DFT results

compound & symmetry & system & functional & remark & result \\
\hline
tetragonal PbTiO$_{3}$ & - & Ti-site vanadium, dopant: V, 12.5% & hybrid DFT (HSE06) & doubtful: differences from other cells or methods may come from unequal k-meshes, smearings or other settings & largest spin moment on one atom 0.773 μB \\
powellite (CaMoO$_{4}$) & - & (0 0 1) face, 11.3 Å thick & HSE06@PBE & - & ionization potential 8.56 eV \\
(11-20)-oriented Sr$_{2}$PtNiO$_{6}$ surface & R-3, rhombohedral & 8.3 Å thick & hybrid DFT (HSE06) & doubtful: it includes the strain energy of another functional's geometry & surface energy 1.13 J/m² \\
CdSnSCl2 & Cmcm, No. 63 & - & MS-B86bl & doubtful & mean electron effective mass 0.83 electron masses \\
Ca$_{3}$BPO$_{3}$ & P6$_{3}$/mmc, hexagonal & P-site Se ($\mathrm{Se_{P}}$), 1/6 substitution & DFT (PBEsol) & doubtful: the moment doesn't fit the electron count, so bands are partly filled on this k-mesh & net spin moment of the cell 0.889 μB; largest spin moment on one atom 0.026 μB \\
(0 1 0)-oriented V$_{3}$WRu$_{2}$ surface & Cmmm, orthorhombic & 19.1 Å thick & HSEsol & doubtful: it includes the strain energy of another functional's geometry & surface energy 3.36 J/m² \\
YAu4Sn & P4/mmm & neutral Sn vacancy, 24-atom cell, from the pure elements & r2SCAN+SOC & - & formation energy 0.84 eV \\
CaVB4 & P6/mmm & - & vdW-DF-cx & doubtful: it includes the strain energy of another functional's geometry & formation energy -0.54 eV per atom \\
(0 1 0)-oriented Rb$_{2}$HOBr surface & P2$_{1}$/m, monoclinic & 4.4 Å thick & hybrid DFT (HSE06) & - & electron affinity 1.29 eV \\
Mg$_{2}$NiIn$_{8}$ & P4/mmm, tetragonal & neutral vacant Mg site ($\mathrm{Va_{Mg}}$), 33-atom simulation cell, with respect to the elemental phases & DFT (PBEsol) & - & formation energy 0.38 eV \\
Ba$_{2}$Pt$_{3}$ & - & (110) film, approximately 7 Å thick, with Ag on the outermost Pt sites & DFT (r2SCAN) & - & work function 2.82 eV \\
In2AlAs2Sb & Cm & - & hybrid DFT (HSE06) & - & shortest distance between two atoms 2.457 Å \\